Computed values

| Formula | Symmetry | Functional | Result |
|---|---|---|---|
| Bi₂CuO₄Br | C2/m | r2SCAN+rVV10 | computed band gap Eg 1.0 eV |
| rocksalt CdS | Fm3̄m | HSE06 with spin-orbit coupling | ΔEg (smallest vertical gap minus band gap, HSE06 with SOC) 1.60 eV; SOC-induced band gap narrowing (HSE06) 0.01 eV |
| Li₄Fe₆O₁₁ | C2 | r²SCAN | energy relative to competing phases 46 meV per atom |
| BaLa₂O₄ | Fd3̄m | r²SCAN | modulus of rigidity 28 GPa; Young modulus 76 GPa |